Calculated properties

With r²SCAN+D3(BJ), we obtain for a neutral Se-on-Ga antisite (next to 1 Ga and 3 Se) in Ga2SeS (space group R3m) (28-atom cell) an average nearest-neighbor outward relaxation at the defect site of 0.187 Å and a maximum change in position of a host atom of 0.466 Å. Calculations on a sheet of TlOCl (space group Pmmn) (1 layer) with HSE06+D3 yield a calculated lowest direct band-gap energy E_dir of 2.658 eV. With r2SCAN, we obtain for ordered Ca₂Au₃InAl₀.₅Ga₃.₅ (space group No. 121) a density of electronic states g(E) within roughly 0.4 eV on either side of the Fermi level of 0.376 states/eV per atom and a ΔE_mix vs. P4̄m2 Ca₂Au₃InGa₄ and P4̄m2 Ca₂Au₃InAl₄ of -9.349 meV atom⁻¹. Calculations on the NNbO₃Zr (100) surface (space group No. 4) (5.0 Å slab) with HSE06 yield a specific surface energy of 1.12 J/m². With HSE06, we obtain for SnSi6C7 (space group R3) a calculated largest energy gap near the Fermi level of 2.379 eV and a calculated energy of the lowest unoccupied state relative to the highest occupied state of 2.379 eV. With PBEsol, we obtain for B₄CaSc (space group No. 191) an enthalpy of formation of -0.54 eV per atom. Calculations on V_Be× in BeCdSSe (space group No. 156) (36-atom supercell, elemental reference states) with HSE06 (remark: doubtful: it includes the strain energy of another functional's geometry) yield a defect formation energy of 2.78 eV. With r²SCAN+D3(BJ), we obtain for a sheet of OsOF3 (space group Cmcm) (1 layer) an average nearest-neighbor distance of 1.871 Å, a vertical height h between the lowest and highest atoms of 3.727 Å, a length of lattice vector a of 5.359 Å and a b of 5.381 Å. Calculations on Bᵢ× in InNTi₂ (space group No. 160) (28-atom supercell, elemental reference states) with r²SCAN+SOC yield a defect formation energy of 2.03 eV. With rev-vdW-DF2, we obtain for a sheet of SnPt2Se6 (space group P-31m) (2 layers) a conduction band minimum below the vacuum level of 4.72 eV. With r2SCAN, we obtain for In₂NbO₈V (space group No. 82) an enthalpy of formation of -2.38 eV per atom. Calculations on the NZr₂ (001) surface (space group No. 141) (4.8 Å slab) with r²SCAN+SOC yield a workfunction of 2.90 eV. Calculations on O_F in F₆Na₂Ti (space group No. 162) (1/18 substitution) with LDA yield a net spin magnetization integrated over the cell of 1 μB and a highest spin moment of any atom of 0.518 μB. Calculations on ordered Ag₄In₀.₅Ga₀.₅SnSb₂ (space group No. 42) with LDA (remark: doubtful: it includes the strain energy of another functional's geometry) yield a ΔE_mix vs. Pmm2 Ag₄InSnSb₂ and Pmm2 Ag₄GaSnSb₂ of 0.147 meV atom⁻¹. Calculations on a neutral Pt-on-Y antisite in YPtAuIn (space group F-43m) (32-atom cell, from the pure elements) with r2SCAN yield a defect formation energy of 2.88 eV. Calculations on V_As× (site 1 of 2) in As₂BiLa₄Se (space group No. 10) (supercell size: 32 atoms) with r²SCAN+D3(BJ) yield a density of electronic states g(E) within roughly 0.4 eV on either side of the Fermi level of 0.408 states/eV per atom. With optB88-vdW, we obtain for RuTa (space group No. 15) a density of electronic states g(E) within roughly 0.4 eV on either side of the Fermi level of 0.766 states/eV per atom. With HSE06, we obtain for V_Ta× (site 1 of 4) in RuTa₁₅ (space group No. 221) (supercell size: 32 atoms) a density of electronic states g(E) within roughly 0.4 eV on either side of the Fermi level of 0.879 states/eV per atom. With r2SCAN, we obtain for Na4OI2 (space group I4/mmm) a calculated bandgap energy of 3.01 eV. Calculations on Ag₆As₂Sr (space group No. 123) with r²SCAN+SOC yield a density of electronic states g(E) within roughly 0.4 eV on either side of the Fermi level of 0.300 states/eV per atom. Calculations on ordered Mg₀.₅Zn₀.₅La₂ (space group No. 123) with r2SCAN yield a density of electronic states g(E) within roughly 0.4 eV on either side of the Fermi level of 1.157 states/eV per atom. With HSE12, we obtain for Ni_Cr× in CrNi₂ (space group No. 139) (supercell size: 27 atoms) a density of electronic states g(E) within roughly 0.4 eV on either side of the Fermi level of 0.584 states/eV per atom. Calculations on the AsCuGeSe (112̄0) surface (space group No. 160) (5.9 Å slab) with r²SCAN+SOC (remark: doubtful: it includes the strain energy of another functional's geometry) yield a specific surface energy of 0.57 J/m². Calculations on the AgCuF₃ (100) surface (space group No. 62) (11.1 Å slab) with PBEsol yield an average nearest-neighbor distance of 2.000 Å and a film thickness (nucleus to nucleus) of 10.16 Å. With r²SCAN+rVV10, we obtain for AgCa₂Se₄Y (space group No. 10) a calculated largest energy gap near the Fermi level of 1.053 eV and a calculated energy of the lowest unoccupied state relative to the highest occupied state of 1.053 eV. Calculations on the InMg₃Pd₂ (110) surface (space group No. 123) (4.4 Å slab) with HISS yield a density of electronic states g(E) within roughly 0.2 eV on either side of the Fermi level of 0.526 states/eV per atom. Calculations on the ordered Cs₀.₂Rb₀.₈Br (100) surface (space group No. 71) (9.8 Å slab) with r²SCAN+D4+SOC (remark: doubtful: it includes the strain energy of another functional's geometry) yield a specific surface energy of 0.24 J/m². Calculations on Zr_Pt in MnP-type PtSi (25% Zr-doped) with HSEsol yield a density of electronic states g(E) within roughly 0.4 eV on either side of the Fermi level of 0.356 states/eV per atom. Calculations on a two-dimensional crystal of S₄SnW (space group No. 59) (3-layer slab) with HSE06 yield a density of electronic states g(E) within roughly 0.2 eV on either side of the Fermi level of 0.183 states/eV per atom. Calculations on the CoFeMn₂ (112̄0) surface (space group No. 160) (6.1 Å slab) with r2SCAN yield a magnetization M of 3.14 μ_B/atom. With HSEsol, we obtain for BiCu₄In₃SbSn₃ (space group No. 6) a calculated bandgap energy of 0.00 eV. With rVV10, we obtain for epsilon-NTa (space group No. 189) a density of electronic states g(E) within roughly 0.4 eV on either side of the Fermi level of 0.101 states/eV per atom.